DFT results

| Crystal | Case | Theory | Remark | Result |
|---|---|---|---|---|
| symmetric Σ5 [001] tilt grain boundary on the (210) plane of CsCl-type NiAl containing W in place of Ni | number of solute atoms per unit GB area = 1.36 nm⁻² | LAK + Landauer transport | the same calculation in r2SCAN missed its lab check on pure metals' clean boundaries; may not be converged | specific resistance added to the clean boundary's 0.239 fΩ m²; specific resistance 1.09 fΩ m²; mean electron reflection probability 52.5 %; Landauer conductance per area 0.4816 ×10¹⁵ S/m² |
| symmetric Σ5 [001] tilt grain boundary on the (210) plane of CsCl-type RuAl containing Ru in place of Al | number of solute atoms per unit GB area = 2.51 nm⁻² | r²SCAN + Landauer transport | this method missed its lab check on pure metals' clean boundaries; the functionals differ on the solute's moment; may not be converged | specific resistance added to the clean boundary's 0.3 fΩ m²; specific resistance 2.10 fΩ m²; mean electron reflection probability 73.8 %; Landauer conductance per area 0.3505 ×10¹⁵ S/m² |
| Ta at the Σ3 (111)[1-10] symmetric tilt grain boundary (coherent twin) in fcc Rh | substituting for Rh, 5.33 solute atoms per nm² | r²SCAN + Landauer transport | this method missed its lab check on pure metals' clean boundaries; may not be converged | specific resistance added to the clean boundary's 0.263 fΩ m²; specific resistance 0.337 fΩ m²; mean electron reflection probability 42.7 %; Landauer conductance per area 1.268 ×10¹⁵ S/m² |
| Mo at the Σ5 (310)[001] symmetric tilt grain boundary in bcc W | W-site substitution, solute areal density 6.3 nm⁻² | PBEsol+SOC + Landauer transport | the same calculation in r2SCAN missed its lab check on pure metals' clean boundaries; may not be converged | specific resistance added to the clean boundary's -0.080 fΩ m²; specific resistance 1.16 fΩ m²; mean electron reflection probability 48.4 %; Landauer conductance per area 0.4162 ×10¹⁵ S/m² |
| interstitial F at the Σ5 (310)[001] symmetric tilt grain boundary in θ-CuAl2 | number of solute atoms per unit GB area = 2.2 nm⁻² | r²SCAN + Landauer transport | this method missed its lab check on pure metals' clean boundaries; may include another fault beside the boundary; may not be converged | specific resistance added to the clean boundary's 0.235 fΩ m²; specific resistance 0.737 fΩ m²; mean electron reflection probability 40.5 %; Landauer conductance per area 0.5497 ×10¹⁵ S/m² |
| Ru at the Σ9 (111)/(-1-15)[1-10] asymmetric tilt grain boundary in fcc Cu | Cu-site substitution, solute areal density 1.0 nm⁻² | LAK + Landauer transport | the same calculation in r2SCAN missed its lab check on pure metals' clean boundaries; a lower structure may exist; may not be converged | specific resistance added to the clean boundary's 0.134 fΩ m²; specific resistance 0.279 fΩ m²; mean electron reflection probability (incident from the (111) grain) 23.5 %; mean electron reflection probability (incident from the (-1-15) grain) 24.2 %; Landauer conductance per area 0.8535 ×10¹⁵ S/m² |
| Ni in the core of a Σ7 (0001) twist GB in hexagonal close-packed Ru | Ru-site substitution, solute areal density 2.26 nm⁻² | LAK + Landauer transport | the same calculation in r2SCAN missed its lab check on pure metals' clean boundaries; the solute changed the boundary's structure; may not be converged | specific resistance added to the clean boundary's 0.006 fΩ m²; specific resistance 0.639 fΩ m²; mean electron reflection probability 52.0 %; Landauer conductance per area 0.8136 ×10¹⁵ S/m² |
| copper substituting for Sc at the Σ3 (112)[11̄0] symmetric tilt grain boundary in L1₂ Al₃Sc | number of solute atoms per unit GB area = 1.22 nm⁻² | PBEsol + Landauer transport | the same calculation in r2SCAN missed its lab check on pure metals' clean boundaries; the solute changed the boundary's structure; may not be converged | specific resistance added to the clean boundary's -0.040 fΩ m²; specific resistance 1.70 fΩ m²; mean electron reflection probability 48.9 %; Landauer conductance per area 0.2884 ×10¹⁵ S/m² |
| Mg at the Σ3 (112)[1-10] symmetric tilt grain boundary in fcc Ir | substituting for Ir, 2.76 solute atoms per nm² | PBEsol + Landauer transport | the same calculation in r2SCAN missed its lab check on pure metals' clean boundaries; may not be converged | specific resistance added to the clean boundary's 0.207 fΩ m²; specific resistance 0.770 fΩ m²; mean electron reflection probability 60.8 %; Landauer conductance per area 0.7894 ×10¹⁵ S/m² |
| Cu at the Σ11 (113)[11̄0] STGB of Al (fcc) | Al-site substitution, solute areal density 2.52 nm⁻² | r²SCAN + Landauer transport | this method missed its lab check on pure metals' clean boundaries; may not be converged | specific resistance added to the clean boundary's 0.048 fΩ m²; specific resistance 0.394 fΩ m²; mean electron reflection probability 36.2 %; Landauer conductance per area 0.9176 ×10¹⁵ S/m² |
| Zn at the Σ5 (310)[001] symmetric tilt grain boundary in bcc Mo | Mo-site substitution, solute areal density 3.19 nm⁻² | PBEsol + Landauer transport | the same calculation in r2SCAN missed its lab check on pure metals' clean boundaries; may not be converged | specific resistance added to the clean boundary's 0.257 fΩ m²; specific resistance 0.895 fΩ m²; mean electron reflection probability 53.1 %; Landauer conductance per area 0.5936 ×10¹⁵ S/m² |